Task: estimate the HSEsol result for In2PAs (R3m).
Answer: calculated minimum direct energy gap 0.458 eV

Task: estimate the GW (G0W0 from PBEsol) result for cubic CsPbBr3.
Answer: calculated minimum direct energy gap 2.599 eV

Q: What does r2SCAN meta-GGA give for MgO (Fm-3m)?
A: The calculated minimum direct energy gap is 5.684 eV.
Experiment gives it a band gap of 7.8 eV (magnesia).

Task: estimate the GW (G0W0 from PBE) result for SnSiGe2O8 (P-1) (+0.5% biaxial strain in the (001) plane).
Answer: calculated minimum direct energy gap 3.864 eV